DFT results

tetragonal YOCl(100) surface, film 7.8 angstroms in thickness
functional: PBE0@PBE
theoretical band gap Eg: 6.59 eV

ordered GeSb₂Se₀.₅Te₃.₅ (Cm, no. 8)
functional: HSE06@PBE
remark: doubtful: the step to a band edge, which was taken from another method's bands, may not hold here
theoretical band gap Eg: 0.35 eV

GaTeCl (Pnnm, no. 58)
functional: HSE06+D3(BJ)-ATM
theoretical band gap Eg: 3.10 eV

HfSnS₄(110) surface (Imma, no. 74), film 7.7 angstroms in thickness
functional: HSE06@PBE
theoretical band gap Eg: 1.81 eV